Formula  Case  Theory  Remark  Infrared band strength per cell for out-of-plane polarisation [km/mol]
α-cristobalite SiO2(101) with a single-silanol density of 4.9 nm⁻²  band of the torsion of NH2 bonded to Hf (mixed with the bend of OH bonded to Hf and Si; one mode per cell) at the reacting site after the step O-HfBr3* + NH3 → O-HfBr2(NH2)* + HBr (earlier: HfBr4 binds at O-H and loses Br as HBr), 1.6 nm² cell  r2SCAN+rVV10  not checked against measurements; the product may have lower forms; less sure, as it couples to atoms that were held  0.0